Calculated properties

At the r2SCAN meta-GGA level, TiCuAl₂ (P4/mmm) shows a B0 of 127 GPa. According to DFT (PBE), La₇Pt₈Bi₃ (P6/mmm) has a calculated density of 11.50 g/cm³, an E_hull (compound itself excluded from the hull) of 16 meV/atom, a cohesive energy Ec of 5.60 eV/atom and a density of states at the Fermi level of 0.59 per eV per atom. At the DFT (PBEsol) level, Sm₂CoGa₃ (Pmm2) shows a ΔE(f → empty bands) in the Hubbard-I limit of 5.1 eV. At the a test of r2SCAN+U's magnetic order (no splitting calculated) level, iron trifluoride (Cmcm) shows a HSE06 mean altermagnetic band splitting of 0.000 eV. According to r2SCAN+U, RbBiV2O6 (P4/mmm) has an E_hull (compound itself excluded from the hull) of 58 meV/atom. At the HSE06 hybrid DFT level, RbSbO₂F₂ (P4/mbm) shows a theoretical direct band gap of 4.10 eV, a calculated density of 4.94 g/cm³ and an E_hull (compound itself excluded from the hull) of 5 meV/atom. At the HSE06 hybrid DFT level, CsTlAg₂Te₂ (P-3m1) shows a theoretical direct band gap of 1.24 eV. According to optB86b-vdW, NaSiO₂(OH) (P1) has a theoretical direct band gap of 4.75 eV. At the HSE06 hybrid DFT level, Ag2AuCl4 (Cmmm) shows a theoretical direct band gap of 1.05 eV. At the DFT (PBE) level, Ti₂TaNb₃ (P4mm) shows a shear modulus G of 24 GPa and a Young's modulus of 69 GPa. According to r2SCAN+rVV10, LiV₂F₇ (C222₁) (remark: the magnetic order is undecided) has a magnetization M of 0.40 Bohr magnetons per atom. According to r2SCAN meta-GGA, Na2ZrS3 (Imm2) has a magnetization M of 0.00 Bohr magnetons per atom.